1. gas-phase DEA channel GeH2(NH2)2 + e⁻ → GeH2(NH2)⁻ + NH2: PBE0-D3(BJ)//ωB97X-D3(BJ) (remark: not checked against measurements) thermochemical threshold energy at 0 K 2.15 eV
2. P substituting for Si at the Σ5 (310)[001] symmetric tilt grain boundary in fluorite CoSi2, 1 solute atom per 0.89 nm²: RPBE (remark: not checked against measurements; the host has moments that may be an artifact; the fracture surfaces are metastable) Rice-Wang change in the work of separation per solute atom (negative if embrittling) (solute at its most stable site on either fracture surface) -0.55 eV
3. amorphous Ga-Zn oxide (Ga:Zn = 1:2), O atom (bonded to 1 Ga and 3 Zn; 3.92 Å from the defect) at an O vacancy holding one H (charge +1; as H on metal; the missing O was bonded to 2 Ga and 1 Zn; nearest metals Ga at 1.7 Å, Zn at 2.9 Å, Ga at 3.0 Å, Zn at 3.4 Å and Zn at 3.4 Å): DFT-r2SCAN (remark: not checked against measurements; a learned potential made the glass; without the cell's charged background, about 0.2 eV higher per unit of positive charge; with the core hole its sign may differ) initial-state O 1s binding-energy shift (relative to its element's mean in the defect-free film) 0.22 eV, initial-state O 1s binding-energy shift (relative to the same atom without the defect) -0.24 eV
4. initially bare monoclinic HfO2(-111), after replacing 1.5 O per nm² by 2 Br each, removal of one surface atom as HfBr4(g), 1.31 nm² cell: r²SCAN+rVV10 (remark: not checked against measurements; an upper bound) removal energy (at the easiest site found, with any ligands taken from the surface) 9.25 eV
5. bare (0001)-oriented ruthenium surface, O atom (bonded to C, and to 2 Ru of the surface) of intact adsorbed benzaldehyde, θ = 0.99 nm⁻²: PBEsol ΔSCF on r²SCAN+rVV10 geometries (remark: not checked against measurements) core-level O 1s binding-energy shift (relative to O bonded to C in gaseous benzaldehyde, after adding the adsorbate-free surface's work function) -1.58 eV
6. the gas-phase abstraction Cu(acac)2 + CH3 → Cu(CH3C(O)CHC(CH2)O)(acac) + CH4, acac: acetylacetonate: r²SCAN-D4//ωB97X-D3(BJ) (remark: the same calculation in ωB97M-V missed its lab check on activation energies) activation enthalpy at 298 K (from separated reactants, triplet path) 21.8 kJ/mol
7. the reaction Al(CH3CH(CH2)CH3)2* + TaBr5* → Al(CH3CH(CH2)CH3)2Br* + TaBr4* on Al-terminated Al3Ta(110): r²SCAN+rVV10//rev-vdW-DF2 (remark: the same calculation in rev-vdW-DF2 missed its lab check; a lower minimum lies just before the saddle) activation barrier from the separately adsorbed reactants 0.05 eV
8. one added water molecule (whole or as two hydroxyls) in amorphous In-Zn oxide (In:Zn = 1:5): HSE06 (relaxed in HSE06) (remark: a learned potential made the glass; not checked against measurements, and a related check on crystals missed) standard deviation over sites beside voids of the energy as two hydroxyls less that as the whole molecule 0.13 eV
9. gaseous InCl(NMe3)⁺, doublet, cation of: chloro(trimethylamine)indium: ωB97X-D3(BJ) In-Cl distance 2.300 Å, In-N distance 2.286 Å, Cl-In-N angle 104 degrees
10. an isolated pair of neutral Sc and Se atoms, lowest electronic state found, classical scattering by the repulsive part of the potential, by centre-of-mass energy: scalar-relativistic PBE0 (remark: not checked against measurements) momentum-transfer cross section (at 100 eV) 3.97 Å², momentum-transfer cross section (at 300 eV) 2.37 Å², momentum-transfer cross section (at 1000 eV) 1.17 Å², momentum-transfer cross section (at 3000 eV) 0.577 Å²
11. amorphous In-Ga-Zn-O (In:Ga:Zn = 1:1:2), In atom (bonded to 6 O; 3.08 Å from the defect) at an O vacancy holding two H (charge 0; as two H on metals; the missing O was bonded to 1 In and 3 Zn; nearest metals Zn at 1.8 Å, In at 2.1 Å, Zn at 2.1 Å, Zn at 2.6 Å and Zn at 3.5 Å): DFT-r2SCAN (remark: such values missed their lab check, which had only other elements; a learned potential made the glass) quadrupole coupling C_Q of ¹¹⁵In -106 MHz, field-gradient asymmetry η 0.57
12. gas-phase ion-pair formation e⁻ + RuCpH(CO)2 → RuCpH(CO)⁻ + CO⁺ + e⁻: ωB97M-V//ωB97X-D3(BJ) (remark: not checked against measurements) thermochemical threshold energy at 0 K 15.12 eV
13. polar orthorhombic (Pca21) ZrO2 with Ta on 12.5% of the cation sites and N on 6.25% of the anion sites, stress-free, one quasi-random Zr28Ta4O60N4 cell, uniform polarization reversal with the polar and spacer layers swapping roles: DFT-PBEsol (remark: not checked against measurements) energy of the reversed state relative to the start, with the dopants left in place 35.4 meV per formula unit, spontaneous polarization (half the charge switched along c) 56.5 μC/cm²
14. monoclinic (P21/c) ZrO2 with Gd on 6.25% of the cation sites and compensating vacancies on 1.56% of the O sites, clamped to the polar phase's (001) plane at +2% biaxial strain, in its own lowest orientation, one quasi-random Zr30Gd2O63 cell: r²SCAN+rVV10 effective coordination number of Gd 6.8, mean bond length of Gd 2.299 Å, effective coordination number of Zr 6.6, mean bond length of Zr 2.138 Å, effective coordination number of O 3.4, mean bond length of O 2.145 Å
15. a-Si2N2O (NH2: 1.7 nm⁻², OH: 3.4 nm⁻², NH: 3.4 nm⁻²), butanethiol adsorbed, 1.18 nm² supercell, gas pressure 10 Pa: transition-state theory on rev-vdW-DF2//r²SCAN+rVV10 (remark: not checked against measurements; one patch of a glass that a learned potential made; the slab has a lower form) log10 of the equilibrium fractional coverage by the intact molecule, ignoring reactions (250 °C) -7.2
16. Ti (P63/mmc), slip by 1/3[-1-123] on (11-22): RPBE on r²SCAN geometries (remark: not checked against measurements) unstable stacking fault energy (also relaxed sideways) 793 mJ/m²
17. amorphous SiO2 with 4.1 OH per nm², band of the O-H stretch of hydrogen-bonded OH bonded to Si (the highest in wavenumber of 3 such; one mode per cell) at the reacting site before the step O-H* + HfCl4 → O-HfCl3* + HCl, 1.5 nm² cell: r²SCAN+rVV10 (remark: one small patch, and a learned potential made the glass) mean length of the stretching bonds 0.968 Å, Cartesian force constant between the bond's two atoms (along the bond) 46.8 eV/Å², hydrogen-bond length from H to O 2.03 Å
18. amorphous SiOCN with 11 at.% H (Si40O40N18C10H14 model), reaction Si-N + HCl → Si-Cl + H-N of one molecule with one Si-N bond, for one typical Si–N bond of length 1.72 Å, Si bound to 2 O and 2 N, departing N bound to 3 Si, Si–N–Si angles of 122° and 127° to this bond: PBE0-D3(BJ) on r²SCAN+rVV10 geometries (remark: the same calculation in r2SCAN+rVV10 missed its lab check on reaction energies; the glass is a bond-switching model; the attacked bond doesn't fully break) reaction energy (from the free gas and the empty glass, negative if favourable) 1.24 eV
19. clean RuAl(110) surface, C atom (in CO; bonded to O, and to Ru of the surface) of reacted Co(CO)3(NO) (split into C2CoNO3 (on Al and Ru) and CO (on Ru)), θ = 1.00 nm⁻²: r²SCAN on r²SCAN+rVV10 geometries (remark: other products may be lower) Bader charge of C (ground state) 0.91 e, Bader charge of C (with the core hole, counting its charge) 0.23 e, adsorbate's gain of Bader electrons with the core hole (which overstates the charge transfer) 1.10
20. c-boron nitride, point defect Cr_{B}, minimum-energy configuration at every charge state: DFT-HSE06 (remark: not checked against measurements) lowest principal value of the elastic dipole (positive if it expands the crystal) (charge -1, Fermi level at the valence band top) 25.5 eV, middle principal value of the elastic dipole (positive if it expands the crystal) (charge -1, Fermi level at the valence band top) 31.7 eV, highest principal value of the elastic dipole (positive if it expands the crystal) (charge -1, Fermi level at the valence band top) 31.7 eV
21. (0001) face of beta-Si3N4 carrying 6.0 NH2 sites and 6.0 NH sites per nm², band of the rock of CH3 bonded to N (mixed with the antisymmetric N-C stretch of CH3 bonded to N; the 2nd highest in wavenumber of 4 such; 3 modes per cell) at the reacting site after the step N-H* + HfCp(NMe2)3 → N-Hf(C5H5)(NMe2)2* + HNMe2, cell area 1.5 nm²: DFT-PBEsol (remark: not checked against measurements; the product may have lower forms) infrared intensity (per cell, field normal to the surface) 2.6 km/mol
22. a-InZnO (In:Zn = 1:1), Zn atom (bonded to 5 O; 2.77 Å from the defect) at an O vacancy (charge +2; the missing O was bonded to 3 In and 1 Zn; nearest metals Zn at 2.1 Å, In at 2.4 Å, In at 2.6 Å, In at 2.7 Å and Zn at 2.8 Å): HSE06 on r²SCAN geometries (remark: such values missed their lab check; a learned potential made the glass) quadrupole coupling C_Q of ⁶⁷Zn -15.6 MHz
23. the gas-phase dissociative electron attachment e⁻ + GeCpMe3 → GeMe3⁻ + Cp: r²SCAN-D4//ωB97X-D3(BJ) (remark: not checked against measurements) thermochemical threshold energy at 0 K 1.44 eV
24. single gas-phase pair of neutral I and Ba atoms, lowest-energy state found, separate α and β spatial orbitals: scalar-relativistic r²SCAN expectation value of S² (0.8 Å apart) 3.78, expectation value of S² (0.9 Å apart) 4.37, expectation value of S² (1 Å apart) 3.76, expectation value of S² (1.1 Å apart) 3.76, expectation value of S² (1.2 Å apart) 0.75, expectation value of S² (1.3 Å apart) 3.76
25. NH3 adsorbate on TiN(111) with a mixed O/O-H termination (2:1) that completely fills the next-layer N sites, coverage 1.08 × 10¹⁴ cm⁻², molecular state: rev-vdW-DF2 (remark: not checked against measurements; an idealized termination) adsorption energy (negative if bound) -0.69 eV
26. clean Si(001)-2×1 with its outermost two layers replaced by Ge, reaction Si2H6(g) → SiH3* + SiH3* (dissociative adsorption; the two halves go to neighbouring atoms of two dimers in one row) at whichever two nearby dimer atoms give the lowest path (bare Ge and bare Ge), 2.36 nm² surface cell: RPBE//r²SCAN+rVV10 (remark: not checked against measurements) adsorption energy before reaction (negative if bound) 0.22 eV, reaction energy (from the separated reactants to the product) -0.70 eV, reaction energy (from the separated reactants to the product, at the best site found) -0.98 eV
27. Ce-substituted Pca2₁ Hf0.5Zr0.5O2, 6.25% of cation sites, (001) film, 0% epitaxial strain, one Hf15Zr15Ce2O64 SQS supercell: DFT-r2SCAN (remark: not checked against measurements) computed band gap (counting any defect levels) 2.33 eV
28. a-GaZnO (Ga:Zn = 1:5), O atom (neighbours Ga at 1.80 Å (which has 4 O), Ga at 1.82 Å (4 O), Zn at 1.96 Å (4 O)), pristine, quenched model 1: r²SCAN ΔSCF (remark: not checked against measurements; a learned potential made the glass) core-level O 1s binding-energy shift (relative to its element's mean in the defect-free film) 0.49 eV
29. amorphous-phase InGaZnO4, Zn atom (neighbours O at 1.98, 2.00, 2.03, 2.10 and 2.40 Å; nearest metal Ga at 2.88 Å; 4.21 Å from the defect) at an O vacancy holding two H (charge +1; as two H on metals; the missing O was bonded to 2 In, 1 Ga and 1 Zn; nearest metals In at 2.1 Å, Zn at 2.2 Å, Ga at 2.3 Å, In at 2.7 Å and Zn at 3.1 Å): LAK on r²SCAN geometries (remark: a learned potential made the glass; the structure isn't a minimum in HSE06; this form is never the stable one in HSE06) net s spin on the atom (in its PAW sphere) 0.003 electrons, net p spin on the atom (in its PAW sphere) 0.005 electrons, net d spin on the atom (in its PAW sphere) 0.009 electrons
30. 180° domain wall on (010) in ferroelectric orthorhombic Pca2_1 HfO2 with Sr substituted for Hf at the wall, defect of charge -2 at (0, 0, 0) in paraelectric parent coordinates, one per 53 Å² of wall, tetragonal pattern unreversed, polar layers unshifted, oxygen staying within its cation tetrahedron as the wall advances: PBEsol on r²SCAN+rVV10 geometries (remark: not checked against measurements; the wall slides freely from some places; uncorrected for its images' field, which can attract the wall) highest overall climb for the wall to pass the defect (easier direction) 0.440 eV, highest overall climb for the wall to pass the defect (harder direction) 0.440 eV
31. splitting of surface-bound COOH into surface-bound CO2 and one hydrogen adatom on the nickel/silicon-terminated (010) face of NiSi (b the shortest axis, c the longest): RPBE//rev-vdW-DF2 activation barrier from the adsorbed reactant 0.57 eV
32. B-ditantalum pentoxide (C2/c), point defect W_{Ta}: DD-RSH-CAM distance from the W atom to its nearest neighbour, O (charge +1) 1.74 Å, displacement of the W atom from the lattice site (charge +1) 0.02 Å, distance from the W atom to its nearest neighbour, O (charge 0) 1.75 Å, displacement of the W atom from the lattice site (charge 0) 0.05 Å, distance from the W atom to its nearest neighbour, O (charge -1) 1.87 Å, displacement of the W atom from the lattice site (charge -1) 0.09 Å